First-principles data

Compound & Symmetry & Case & Theory & Remark & Result \\
\hline
InTi & P-6m2, No. 187 & (11-20) slab, film thickness 9.3 Å & PBE & - & vacuum work function 3.76 eV \\
Cu3Pt & C2/m, No. 12 & (010) slab, film thickness 4.1 Å & PBEsol & - & vacuum work function 4.83 eV \\
HNa2O4P & P2_1, No. 4 & Cl atom occupying an O lattice site (site 4 of 4), on 1 of 16 sublattice sites & r²SCAN & doubtful & energy of substitution 4.16 eV \\
BaBi4Hg2Sr3 & Cm, No. 8 & - & PBEsol & - & theoretical density 7.608 g/cm3; average nearest-neighbor distance 3.116 Å; unit-cell parameter a 15.73 Å; lattice parameter b 7.097 Å; c lattice constant 7.164 Å; ∠(a, c) of the conventional cell 116.7 deg \\
Mg3O8Zn5 & Pm, No. 6 & N atom occupying an O lattice site (site 2 of 8), on 1 of 16 sublattice sites & PBE+D3(BJ) & doubtful: it includes the strain energy of another functional's geometry & energy of substitution 4.39 eV \\
MgZn4S5 & Imm2 & - & PBEsol & - & average ε_∞ 5.652; directionally averaged long-wavelength refractive index 2.377 \\
Pb2SeTe & R-3m, No. 166 & neutral Te interstitial, periodic cell with 28 atoms & PBEsol & - & largest atomic shift in the host crystal 1.525 Å \\
Ba2Mg & I4/mcm, No. 140 & (101) slab, film thickness 8.4 Å & PBEsol & - & D(E) averaged from about 0.2 eV below to about 0.2 eV above E_F 1.674 states/eV per atom \\
HfO4Zr & Pc, No. 7 & neutral vacancy on the O sublattice (site 1 of 4), periodic cell with 24 atoms & PBEsol & - & calculated largest energy gap near the Fermi level 2.629 eV; calculated electronic gap between occupied and empty levels 0.953 eV \\
CuO4Sr2 & I4/mmm, No. 139 & (001) slab, film thickness 6.0 Å & r²SCAN & - & vacuum work function 3.90 eV \\
wurtzite CGe & - & - & HSE06@PBE & - & calculated band gap 3.18 eV \\
Mg4O5Zn & C2/m, No. 12 & (100) slab, film thickness 17.2 Å & PBEsol & - & surface energy per unit area 3.13 J m⁻² \\